Calculated properties

* V2Pt5NiSi8 (Pm): r2SCAN mean V–neighbor distance (10 nearest neighbors) 2.628 Å